Simulation summary

Q: What does a mean-field microkinetic model on r2SCAN+rVV10//rev-vdW-DF2 (worse than guessing on published processes) give for Ru thermal ALD on Ru(10$\bar{1}$1) with RuO$_{4}$ as the precursor and NH$_{3}$ as the co-reactant (doses: 10 Pa for 2 s then 100 Pa for 10 s, with 5 s purges) (remark: this model missed its lab check; no growth of Ru, with solid RuO2 favoured; that may be false, as this functional puts deposition too far uphill)?
A: The net Ru growth per cycle (100 °C) is 0.00 atoms/nm² and the net Ru growth per cycle (300 °C) is 0.00 atoms/nm².